Simulation summary

In experiments on unstrained TiO2 (rutile, P42/mnm), the electronic permittivity is 7.3 (square of refractive index) and the refractive index is 2.7 (visible). Calculations on rutile titanium dioxide (+1% biaxial strain in the (001) plane) with revPBE yield a lowest optical phonon at the zone centre (negative if imaginary) of -155.7 cm⁻¹, a mean electronic relative permittivity of 7.743 and a long-wavelength refractive index (mean over directions) of 2.783.
With DFT-PBE, we obtain for InGaO3 (space group Cm) (-0.8% uniaxial strain along [001]) a hole mass (harmonic mean over directions) of 1.880 m_e.
With SevenNet-l3i5 (machine-learned potential), we obtain for Cu6SbSn (space group P4/mmm) a bulk modulus of 116 GPa.
Calculations on Ta2Nb2V3N7 (space group C2/m) with optB88-vdW yield a calculated band gap of 0.00 eV.
With LAK, we obtain for WTiO4 (space group Cmmm) (+3% uniaxial strain along [001], other dimensions held) a calculated band gap of 0.00 eV.
With DFT-PBE, we obtain for Mo2PtNiSi4 (space group Pm) (on the lattice of Ti2PtNiSi4) a calculated band gap of 0.00 eV.
With DFT-PBEsol, we obtain for ZrTi2PtSi4 (space group Pm) (-1.5% biaxial strain in the (001) plane) a longest distance from Pt to its first shell of neighbours of 2.983 Å and a strain normal to the (001) plane of 3.132 %.
Calculations on ScTiO3 (space group Pm-3m) (at 4 GPa) with DFT-PBEsol yield a lattice constant a of 3.775 Å, a density of 4.348 g/cm³ and a mean distance to the nearest neighbour of 2.044 Å.
With DFT-PBE, we obtain for Ag2CuAl2 (space group Immm) a density of states within about 0.2 eV of the Fermi level of 0.294 states/eV per atom.
With DFT-r2SCAN, we obtain for MoSiC2 (space group P3m1) (+1.5% uniaxial strain along [0001]) a lattice constant a of 3.101 Å, a lattice constant c of 5.626 Å, a density of 5.246 g/cm³, a mean distance to the nearest neighbour of 1.937 Å, a shortest distance from Mo to its first shell of neighbours of 2.027 Å and a longest distance from Mo to its first shell of neighbours of 2.139 Å.
Calculations on ScInN2 (space group R-3m) (+1.5% biaxial strain in the (0001) plane) with PET-OMat-S+D3(BJ) (machine-learned potential) yield an energy relative to the unstrained cell of 6.562 meV/atom and a mean in-plane stress, positive in tension of 5.831 GPa.
Calculations on ScSi2TaO8 (space group I-4m2) with r2SCANh yield a calculated band gap of 5.08 eV.
With DFT-PBE, we obtain for Sc2YN3 (space group Immm) (remark: doubtful: the gap is so narrow that the bands may be crossed or inverted) a calculated band gap of 0.04 eV.
With DFT-PBE, we obtain for Ag3CuIn2Sn2 (space group Pm) (+2.4% biaxial strain in the (100) plane) (remark: doubtful) an energy relative to the unstrained cell of 3.844 meV/atom.
In the lab, Ta2O5 (phase not stated) shows a band gap of 4.0 eV (approximate). Calculations on tantala (space group I4/mmm) with DFT-r2SCAN yield a calculated band gap of 2.10 eV.
Calculations on Sb2PAs (space group P-4m2) with DFT-PBE (remark: without LO-TO splitting) yield a highest zone-center phonon of 232 cm-1.